Calculated properties

an O vacancy near the interface of orthorhombic HfO2(100) on amorphous SiO2, 3.3 Å into the amorphous SiO2 from interface 2, at a site bonded to 2 Si by HSE06 hybrid DFT (remark: one site in one model; a metastable level; this method missed its lab check; includes rebonding) => vertical +2 → +1 transition level above the valence band maximum of orthorhombic HfO₂ 5.10 eV, reorganisation energy released in charge state +1 after vertical charge transition from +2 2.88 eV, ΔQ between the relaxed geometries of charge states +2 and +1 11.5 amu^½ Å